Computed values

As2CoNiSi2 (space group R3m) by PBEsol (remark: doubtful: it includes the strain energy of another functional's geometry) → energy of formation -0.2 eV/atom
Au3In4Sn2 (space group P-3m1) by PET-OMat-S (machine-learned potential) → energy of formation -0.2 eV/atom